Computed values

crystal  case  functional  remark  result
Ta substituting for Al at the Σ3 (111)[1-10] symmetric tilt grain boundary in CsCl-type RuAl  substituting on the most compressed Al site, one solute atom per 0.62 nm²  r2SCAN  not checked against measurements  solute segregation energy, referenced to a substitutional site in bulk RuAl (negative values favour segregation) 0.62 eV
aluminum on Ru sites in the RuAl(110) / Ti-terminated TiN(111) coincidence interface  single antisite per 1.64 nm², domain-matched 13:21 in surface cells, rotated 11.3°, residual strain of 1.7% and -1.2% in the TiN  PBEsol  not checked against measurements; an idealized interface, with no sites tried inside the TiN  lowest segregation energy, referenced to a substitutional site in bulk RuAl (negative values favour segregation) -0.16 eV
Ti substituting for Al at the coincidence interface of RuAl(110) with Si-terminated 3C-SiC(111)  substituting for Al 1.2 Å from the interface plane, one solute atom per 1.64 nm², matched at 13:20 surface cells, rotated by 16.1°, SiC strained by 0.8% and -1.3%  r2SCAN  not checked against measurements; an idealized interface, with no sites tried inside the SiC; the host has moments that may be an artifact  solute segregation energy, referenced to a substitutional site in bulk RuAl (negative values favour segregation) -0.04 eV
Mn substituting for Al at the coincidence interface of RuAl(110) with Ti(0001)  one solute atom per 1.26 nm², matched at 10:18 surface cells, rotated by 5.3°, Ti strained by -2.2% and -4.2%  r2SCAN  not checked against measurements; an idealized interface, with no sites tried inside the Ti; a lower structure may exist; a lower, rearranged form isn't counted  lowest segregation energy, referenced to a substitutional site in bulk RuAl (negative values favour segregation) -0.02 eV
Co substituting for Al at the coincidence interface of RuAl(110) with Ta-terminated WC-type TaN(0001)  solute on the most compressed Al site, one per 1.51 nm², 6:10 cell match, 24.7° rotation, TaN strain 1.6% and -0.5%  r2SCAN  not checked against measurements; an idealized interface, with no sites tried inside the TaN  solute segregation energy, referenced to a substitutional site in bulk RuAl (negative values favour segregation) 0.03 eV
manganese substituted for aluminum at the coincidence interface of RuAl(110) and oxygen-terminated alpha-quartz SiO2(0001)  1 solute per 1.26 nm², 10:6 surface unit cell match, twist angle 0°, SiO2 strain 1.1% and -1%  r2SCAN  not checked against measurements; an idealized interface, with no sites tried inside the SiO2; the partner has distorted; the host has moments that may be an artifact; the interface was relaxed in a higher electronic state  lowest segregation energy, referenced to a substitutional site in bulk RuAl (negative values favour segregation) -0.25 eV